{"compound": "α-cristobalite SiO2(101) slab bearing 4.9 single silanols (≡Si-OH) per square nanometer of surface", "system": "band of the torsion of OH bonded to Si (one mode per cell) at the reacting site after the step O-HfCl3* + iPrOH → O-HfCl2(OiPr)* + HCl (earlier: HfCl4 binds at O-H and loses Cl as HCl), cell covering 1.6 square nanometres", "method": "r2SCAN+rVV10", "remark": "such values missed their lab check in r2SCAN+rVV10; the product may have lower forms", "harmonic wavenumber [cm-1]": 537, "harmonic wavenumber with D in place of H [cm-1]": 388}
{"compound": "HfO2(-111) (monoclinic, fluorinated, F coverage 18.3 nm⁻²)", "system": "S atom (bonded to 2 H, and to Hf of the surface) of intact adsorbed H2S, surface coverage 0.76 nm⁻²", "method": "HSE06 ΔSCF on r2SCAN+rVV10 geometries", "remark": "its lab check passed, but had no case like this; the surface is metastable, as it has a lower form; a bond of the surface opens", "core-level S 2p3/2 binding energy (from the vacuum level of the adsorbate-free surface, calibrated to one measured line) [eV]": 170.56}